Calculated properties

According to r²SCAN+U, the (010) face of Sr2Mn(PO4)(P2O7) (P21/c) (terminated by Sr (out of SrMnPO3) over O, O (out of PO3), O, PO2 (out of PO3), MnPO (out of SrMnPO) and 2 O) has a filled surface states above valence top of 0.35 eV, an empty surface states below conduction bottom of 0.27 eV and a tensile surface stress averaged over directions of 1.2 N/m.
At the r²SCAN with HSE06 band edges level, the point defect N_{O} in AgMgAsO4 (I-4) (remark: further charges may be stable) shows a zero phonon line (electron capture at charge 0) of 1.19 eV, a relaxation energy (electron capture at charge 0) of 0.81 eV, a mean phonon energy (electron capture at charge 0) of 64 meV, a lower bound on the Huang Rhys factor (electron capture at charge 0) of 12.6 and a classical barrier to nonradiative capture (electron capture at charge 0) of 0.04 eV.